HSE06+D3(BJ) run on S vacancy plus H close to the interface between amorphous HfO₂ and a MoS₂ monolayer, at a depth of 1.5 Å in single-layer MoS₂ from interface 1 (remark: one site in one model; the passivant doesn't stay bonded at the defect; its depth differs with its charge; this method missed its lab check) finished: isotropic Mo-95 hyperfine coupling of the atom with the most spin (charge state -1) = 34.4 MHz